Calculated properties

- LaZrBiO₆ (space group No. 149): MACE-MPA-0 (machine-learned potential) Voigt–Reuss–Hill shear modulus 43.81 GPa, aggregate Young's modulus Y (VRH) 116.6 GPa, c11 205.2 GPa, c12 109.8 GPa, c13 84.83 GPa, c33 119.4 GPa
- Cs₃Rb₃H₃BrCl₂ (space group No. 8): PET-MAD-S 1.6 (machine-learned potential) Voigt–Reuss–Hill shear modulus 6.98 GPa, aggregate Young's modulus Y (VRH) 17.41 GPa, highest Gamma-point phonon wavenumber of the calculated cell 565.3 cm^-1, mixing energy relative to CsRbHCl and CsRbHBr in the R3m structure 1.578 meV per atom, isotropic Poisson ratio (VRH) 0.246, longitudinal sound velocity v_l (polycrystalline) 2.563 km/s
- HgGaSbTe (space group No. 160): PET-MAD-S 1.6 (machine-learned potential) Voigt–Reuss–Hill shear modulus 19.15 GPa, aggregate Young's modulus Y (VRH) 50.08 GPa, c11 68.38 GPa, c12 27.28 GPa, c13 28.23 GPa, c33 88.83 GPa
- LiAlI₄ (space group No. 82): PET-OMAD-S+D3(BJ) (machine-learned potential) Voigt–Reuss–Hill shear modulus 5.37 GPa, aggregate Young's modulus Y (VRH) 14.05 GPa, c11 16.44 GPa, c12 7.53 GPa, c13 11.83 GPa, c33 17.68 GPa